Computed values

Task: estimate the GAM result for tetragonal Mn3Fe4 [I4/mmm].
Answer: DOS near EF (about ±0.2 eV) 1.289 states/eV per atom, electron spin polarization in an energy window around EF 50.79 % and largest single-site spin moment (m_max) 2.553 Bohr magnetons

Q: What does DFT-PBEsol give for trigonal TiNb2Si2C5 [P3m1] (on the lattice of ZrNb2Si2C5)?
A: The DOS near EF (about ±0.2 eV) is 0.410 states/eV per atom.

Task: estimate the r2SCAN-L result for ZnPbSi4N2 [P-6m2] (on the lattice of ZnPbGe4N2).
Answer: DOS near EF (about ±0.2 eV) 0.302 states/eV per atom

Q: What does DFT-PBEsol give for cubic Sr [Im-3m] (+1.5% biaxial strain in the (111) plane, other dimensions held)?
A: The DOS near EF (about ±0.2 eV) is 1.227 states/eV per atom, the mean Fermi speed is 2.717 10⁵ m/s, the elastic strain energy is 1.375 meV per atom and the average in-plane normal stress (+ tensile, − compressive) is 0.517 GPa.

Q: What does DFT (LDA) give for tetragonal NiBiNO [P4/nmm] (at 6 GPa)?
A: The DOS near EF (about ±0.2 eV) is 0.254 states/eV per atom.

Task: estimate the DFT-HSE06 result for Zr4CoNi [I422].
Answer: DOS near EF (about ±0.2 eV) 0.790 states/eV per atom, single-crystal elastic constant C11 160.8 GPa, single-crystal elastic constant C12 163.2 GPa, single-crystal elastic constant C13 72.79 GPa, single-crystal elastic constant C33 135.7 GPa and single-crystal elastic constant C44 25.83 GPa

Task: estimate the DFT-PBEsol result for rhombohedral Pt6Al [R-3].
Answer: DOS near EF (about ±0.2 eV) 0.842 states/eV per atom

Q: What does DFT-PBEsol give for cubic LaCoZn3 [Pm-3m]?
A: The DOS near EF (about ±0.2 eV) is 0.777 states/eV per atom and the largest single-site spin moment (m_max) is 0.061 Bohr magnetons.

Q: What does OFR2 give for cubic RhIn2 [Fm-3m]?
A: The DOS near EF (about ±0.2 eV) is 0.513 states/eV per atom and the mean Fermi speed is 8.501 10⁵ m/s.

Q: What does DFT-r2SCAN give for tetragonal Ti2Cu3 [P4/nmm] (+1.2% biaxial strain in the (001) plane)?
A: The DOS near EF (about ±0.2 eV) is 0.341 states/eV per atom, the electron spin polarization in an energy window around EF is -3.96 %, the largest single-site spin moment (m_max) is 0.338 Bohr magnetons, the elastic strain energy is 2.689 meV per atom and the average in-plane normal stress (+ tensile, − compressive) is 2.691 GPa.

Q: What does SCAN+rVV10 give for orthorhombic Ag3InSn3Bi [Pmm2] (at 4.5 GPa)?
A: The DOS near EF (about ±0.2 eV) is 0.330 states/eV per atom.

Task: estimate the DFT-PBEsol result for monoclinic B4N2PAs [Cm] (on the lattice of B4N2PSb).
Answer: DOS near EF (about ±0.2 eV) 0.227 states/eV per atom

Q: What does DFT (LDA) give for InB3P4 [P3m1]?
A: The DOS near EF (about ±0.2 eV) is 0.178 states/eV per atom.

Task: estimate the SG4 result for tetragonal Sn6Si3C [I-4m2] (at 1 GPa) (remark: doubtful).
Answer: DOS near EF (about ±0.2 eV) 0.200 states/eV per atom

Task: estimate the DFT-r2SCAN result for trigonal Ti5Cu3Ru2 [P3m1].
Answer: DOS near EF (about ±0.2 eV) 0.979 states/eV per atom

Task: estimate the OFR2 result for LuRuZn4 [F-43m] (remark: doubtful: the average over energy may be far from the value at the Fermi level itself, and can even change the other way).
Answer: DOS near EF (about ±0.2 eV) 0.595 states/eV per atom

Task: estimate the DFT-PBEsol result for tetragonal LiNi2As2 [I4/mmm].
Answer: DOS near EF (about ±0.2 eV) 0.558 states/eV per atom

Task: estimate the DFT-PBEsol result for orthorhombic Nb5Ag [Cmmm] (-0.8% uniaxial strain along [001]).
Answer: DOS near EF (about ±0.2 eV) 0.935 states/eV per atom, elastic strain energy 0.526 meV per atom and σ_uniaxial (tensile > 0) -1.307 GPa

Task: estimate the DFT-PBEsol result for trigonal CuAuAgSn2 [P3m1].
Answer: DOS near EF (about ±0.2 eV) 0.425 states/eV per atom

Q: What does vdW-DF-cx give for tetragonal NbNiSi [P4/nmm]?
A: The DOS near EF (about ±0.2 eV) is 0.807 states/eV per atom.

Q: What does PBEsol+SOC give for cubic CrFe2Pd [Fm-3m] (remark: not the ground state; doubtful)?
A: The DOS near EF (about ±0.2 eV) is 1.981 states/eV per atom, the largest single-site spin moment (m_max) is 2.199 Bohr magnetons and the largest absolute orbital contribution to an atom's magnetic moment is 0.063 Bohr magnetons.

Q: What does HSE06+D3(BJ) give for Bi2Te3-type In2Te3 (+2.25% uniaxial strain along [11-20], other dimensions held)?
A: The DOS near EF (about ±0.2 eV) is 0.171 states/eV per atom, the elastic strain energy is 3.924 meV per atom and the σ_uniaxial (tensile > 0) is 1.852 GPa.

Task: estimate the DFT-PBEsol result for tetragonal Pt5CdSi [P4/mmm].
Answer: DOS near EF (about ±0.2 eV) 0.624 states/eV per atom, Voigt–Reuss–Hill shear modulus 68.58 GPa, VRH Young's modulus 186.6 GPa, single-crystal elastic constant C11 293.8 GPa, single-crystal elastic constant C12 213.7 GPa and single-crystal elastic constant C13 175.1 GPa

Q: What does AM05+SOC give for tetragonal Ti5Co4Al [P4/mmm]?
A: The DOS near EF (about ±0.2 eV) is 1.191 states/eV per atom, the largest single-site spin moment (m_max) is 0.883 Bohr magnetons and the largest absolute orbital contribution to an atom's magnetic moment is 0.035 Bohr magnetons.

Q: What does DFT-r2SCAN give for ZrAgGe2 [P4/nmm] (remark: doubtful)?
A: The DOS near EF (about ±0.2 eV) is 0.435 states/eV per atom.

Q: What does optPBE-vdW give for tetragonal Zr2HfCu3 [P4/mmm]?
A: The DOS near EF (about ±0.2 eV) is 1.327 states/eV per atom.

Q: What does SCAN give for Li3ReH6 [Fm-3m]?
A: The DOS near EF (about ±0.2 eV) is 0.313 states/eV per atom, the electron spin polarization in an energy window around EF is -100 % and the largest single-site spin moment (m_max) is 1.865 Bohr magnetons.

Q: What does SG4 give for tetragonal TaIr8 [I4/mmm]?
A: The DOS near EF (about ±0.2 eV) is 0.860 states/eV per atom.

Task: estimate the HSE12 result for Ca2LaPt2PdGa3 [Amm2] (at 3 GPa).
Answer: DOS near EF (about ±0.2 eV) 0.390 states/eV per atom

Q: What does GAM give for MnCu4Al5 [P4/mmm] (-1.5% biaxial strain in the (100) plane) (remark: doubtful)?
A: The DOS near EF (about ±0.2 eV) is 0.331 states/eV per atom.

Task: estimate the HLE17 result for In2Fe2STe3 [P3m1].
Answer: DOS near EF (about ±0.2 eV) 0.546 states/eV per atom, electron spin polarization in an energy window around EF 1.53 % and largest single-site spin moment (m_max) 3.001 Bohr magnetons

Q: What does BLYP give for monoclinic HfTa2Se4 [C2/m]?
A: The DOS near EF (about ±0.2 eV) is 0.530 states/eV per atom.